PBEsol on HSE06 geometries run on m-ZrO2, complex formed by oxygen-site chlorine and zirconium-site magnesium, charge 0, spin 1/2, on the O site with 3 Zr at a mean 2.09 Å, about C1 symmetry, nucleus: Zr with 7 O at 2.09 to 2.21 Å and 1 Cl at 3.26 Å, 2.14 Å from the atom with the most spin (remark: this charge is never the stable one; the isotropic part is numerically unsure by about 3 MHz; the isotropic part lacks core polarization) finished: isotropic hyperfine parameter a for zirconium-91 = 8.73 MHz